Computed values

With HSE06 hybrid DFT, we obtain for an O-enriched W(110)/a-HfO₂/W(110) stack (+6.2 O/nm²) (interface 1) (remark: one small model of the interface; this method failed its lab check on electron barriers) a hole barrier from the Fermi level to the oxide's VBM of 4.11 eV.
With r2SCAN meta-GGA, we obtain for a TiN(001)/a-ZrO₂/TiN(001) sandwich structure with 5.2 additional oxygen atoms per square nanometre (interface 2) (remark: one small model of the interface; the same calculation in HSE06 failed its lab check on electron barriers) a hole barrier from the Fermi level to the oxide's VBM of 2.38 eV.
With DFT (PBEsol), we obtain for a stack of amorphous HfO2 and amorphous SiO2 between TiN(001) electrodes with 1.7 more O per nm² (interface 2 (with the amorphous SiO2)) (remark: one small model of the interface; the same calculation in HSE06 failed its lab check on electron barriers) a hole barrier from the Fermi level to the oxide's VBM of 3.10 eV.
With HSE06 hybrid DFT, we obtain for a stack of orthorhombic Hf0.5Zr0.5O2 between TiN(111) electrodes with 5.6 more O per nm² (interface 1) (remark: one small model of the interface; run without spin; this method failed its lab check on electron barriers) a hole barrier from the Fermi level to the oxide's VBM of 5.24 eV.